DFT results

[DFT-r2SCAN] LuSb2O4I (P4/mmm): modulus of the antimony nuclear quadrupole coupling e²Qq/h = 220 MHz, highest Sb NQR frequency = 66.1 MHz, EFG tensor eigenvalue V_zz for O = 7.22 ×10²¹ V/m², EFG asymmetry parameter η at the O site = 0.80, modulus of the oxygen nuclear quadrupole coupling e²Qq/h = 4.47 MHz, highest O NQR frequency = 1.22 MHz
[r²SCAN+rVV10] C10H6Cl3NO2S (P-1): modulus of the sulfur nuclear quadrupole coupling e²Qq/h = 33.0 MHz, highest S NQR frequency = 16.9 MHz
[r²SCAN+U] BaNiRu2O8 (C2/m): modulus of the nickel nuclear quadrupole coupling e²Qq/h = 8.82 MHz, highest Ni NQR frequency = 4.41 MHz, EFG tensor eigenvalue V_zz for Ru = 4.13 ×10²¹ V/m², EFG asymmetry parameter η at the Ru site = 0.03, modulus of the ruthenium nuclear quadrupole coupling e²Qq/h = 45.9 MHz, highest Ru NQR frequency = 13.8 MHz
[DFT-r2SCAN] intermetallic Ba2MgIn3Al4 (P-4m2): modulus of the magnesium nuclear quadrupole coupling e²Qq/h = 6.79 MHz, highest Mg NQR frequency = 2.04 MHz
[DFT-r2SCAN] titanium niobium carbide (TiNbC2) (R-3m): modulus of the niobium nuclear quadrupole coupling e²Qq/h = 8.60 MHz, highest Nb NQR frequency = 1.43 MHz, EFG tensor eigenvalue V_zz for C = 0.01 ×10²¹ V/m²
[r²SCAN+U] Ba2Cu2Cm2Ti2O11 (P4/mmm): modulus of the copper nuclear quadrupole coupling e²Qq/h = 57.4 MHz, highest Cu NQR frequency = 28.7 MHz, EFG tensor eigenvalue V_zz for Ti = -4.22 ×10²¹ V/m², EFG asymmetry parameter η at the Ti site = 0.00, modulus of the titanium nuclear quadrupole coupling e²Qq/h = 25.2 MHz, highest Ti NQR frequency = 5.40 MHz
[DFT-r2SCAN] calcium gold indium germanide (Ca2Au4InGe3) (P-4m2): modulus of the indium nuclear quadrupole coupling e²Qq/h = 144 MHz, highest In NQR frequency = 23.9 MHz
[DFT-r2SCAN] La2Cu2GeSi (P-6m2): modulus of the germanium nuclear quadrupole coupling e²Qq/h = 10.2 MHz, highest Ge NQR frequency = 1.70 MHz, EFG tensor eigenvalue V_zz for Si = -1.14 ×10²¹ V/m², EFG asymmetry parameter η at the Si site = 0.00
[DFT-r2SCAN] intermetallic SrNiSn (C2/m): modulus of the nickel nuclear quadrupole coupling e²Qq/h = 12.1 MHz, highest Ni NQR frequency = 6.75 MHz, EFG tensor eigenvalue V_zz for Sn = 17.6 ×10²¹ V/m², EFG asymmetry parameter η at the Sn site = 0.88
[DFT-r2SCAN] terbium nickel boride (TbNi2B2) (C2/c): modulus of the boron nuclear quadrupole coupling e²Qq/h = 0.811 MHz, highest B NQR frequency = 0.427 MHz
[DFT-r2SCAN] intermetallic RuCuZnGa (Pmmm): modulus of the copper nuclear quadrupole coupling e²Qq/h = 26.9 MHz, highest Cu NQR frequency = 13.9 MHz, EFG tensor eigenvalue V_zz for Zn = 5.38 ×10²¹ V/m², EFG asymmetry parameter η at the Zn site = 0.17, modulus of the zinc nuclear quadrupole coupling e²Qq/h = 15.9 MHz, highest Zn NQR frequency = 4.74 MHz
[DFT-r2SCAN] rubidium copper vanadium sulfide (RbCu2VS4) (Ama2): modulus of the vanadium nuclear quadrupole coupling e²Qq/h = 0.687 MHz, highest V NQR frequency = 0.146 MHz
[DFT-r2SCAN] Sc4CoZn (C2/c): modulus of the zinc nuclear quadrupole coupling e²Qq/h = 10.1 MHz, highest Zn NQR frequency = 2.92 MHz
[DFT-r2SCAN] scandium zirconium oxide (Sc2ZrO) (Cmmm): modulus of the oxygen nuclear quadrupole coupling e²Qq/h = 2.52 MHz, highest O NQR frequency = 0.719 MHz
[DFT-r2SCAN] tantalum niobium silicide (TaNbSi4) (C2/m): modulus of the niobium nuclear quadrupole coupling e²Qq/h = 6.60 MHz, highest Nb NQR frequency = 1.09 MHz
[DFT-r2SCAN] intermetallic TiMoCo6 (Pmm2): modulus of the molybdenum nuclear quadrupole coupling e²Qq/h = 0.689 MHz, highest Mo NQR frequency = 0.199 MHz
[r²SCAN+rVV10] lanthanum magnesium nitride (La3MgN) (Cmmm): modulus of the nitrogen nuclear quadrupole coupling e²Qq/h = 0.077 MHz, highest N NQR frequency = 0.064 MHz
[DFT-r2SCAN] Sc3Mg2Ru (P4/mmm): modulus of the ruthenium nuclear quadrupole coupling e²Qq/h = 48.6 MHz, highest Ru NQR frequency = 14.6 MHz
[r²SCAN+rVV10] 1T-VS2: modulus of the sulfur nuclear quadrupole coupling e²Qq/h = 6.38 MHz, highest S NQR frequency = 3.19 MHz
[r²SCAN+rVV10] C17H15N3OS (P-1): modulus of the sulfur nuclear quadrupole coupling e²Qq/h = 38.2 MHz, highest S NQR frequency = 20.8 MHz
[DFT-r2SCAN] zirconium nitride (Zr2N) (P4_2/mnm): modulus of the nitrogen nuclear quadrupole coupling e²Qq/h = 0.072 MHz, highest N NQR frequency = 0.065 MHz
[DFT-r2SCAN] Sc2Mg2PdPt2Zn (P-4m2): modulus of the magnesium nuclear quadrupole coupling e²Qq/h = 1.10 MHz, highest Mg NQR frequency = 0.327 MHz, EFG tensor eigenvalue V_zz for Pd = 0.10 ×10²¹ V/m², EFG asymmetry parameter η at the Pd site = 0.00, modulus of the palladium nuclear quadrupole coupling e²Qq/h = 1.54 MHz, highest Pd NQR frequency = 0.462 MHz
[DFT-r2SCAN] Nb2NiOsSn2 (I-42d): modulus of the nickel nuclear quadrupole coupling e²Qq/h = 2.90 MHz, highest Ni NQR frequency = 1.45 MHz, EFG tensor eigenvalue V_zz for Sn = 2.05 ×10²¹ V/m², EFG asymmetry parameter η at the Sn site = 0.85
[r²SCAN+rVV10] cesium lithium uranium telluride (Cs2Li2UTe4) (C2/m): modulus of the lithium nuclear quadrupole coupling e²Qq/h = 0.034 MHz, highest Li NQR frequency = 0.018 MHz